LaPd (space group Cmcm), H in an interstitial position by r²SCAN => H–host binding energy for a single guest atom 0.57 eV, relaxation volume Ω_rel of an interstitial hydrogen atom 0.9 Å3, ΔM_tot of the cell on adding one H atom 0.00 μB